{"formula": "Ti3MoCo2Si3", "sg": "No. 38", "case": "(010) facet, 5.4 Å film", "xc": "optPBE-vdW", "remark": "doubtful: it includes the strain energy of another functional's geometry", "surface formation energy [J/m²]": 2.62}
{"formula": "stannite CuZn2InS4", "case": "(100) facet, 5.4 Å film", "xc": "HSE06 hybrid DFT", "remark": "doubtful: it includes the strain energy of another functional's geometry", "surface formation energy [J/m²]": 1.49}
{"formula": "Fe2Pt2Ni3", "sg": "No. 12", "case": "(100) facet, 8.1 Å film", "xc": "r2SCAN meta-GGA", "remark": "doubtful: it includes the strain energy of another functional's geometry", "surface formation energy [J/m²]": 2.36}
{"formula": "Ag2CdSiS3Se", "sg": "No. 8", "case": "(010) facet, 11.7 Å film", "xc": "MS0", "remark": "doubtful: it includes the strain energy of another functional's geometry", "surface formation energy [J/m²]": 0.35}
{"formula": "Pt2Ni", "sg": "No. 139", "case": "(100) facet, 5.4 Å film", "xc": "N12", "remark": "doubtful: it includes the strain energy of another functional's geometry", "surface formation energy [J/m²]": 2.08}
{"formula": "ErTl", "sg": "No. 221", "case": "(110) facet, 5.3 Å film", "xc": "SevenNet-0 (machine-learned potential)", "surface formation energy [J/m²]": 0.63}
{"formula": "CaO2", "sg": "No. 15", "case": "(010) facet, 7.1 Å film", "xc": "r2SCAN meta-GGA", "surface formation energy [J/m²]": 1.39}
{"formula": "ordered CaCuP0.5As0.5", "sg": "No. 187", "case": "(11-20) facet, 6.1 Å film", "xc": "optB86b-vdW", "remark": "doubtful: it includes the strain energy of another functional's geometry", "surface formation energy [J/m²]": 1.27}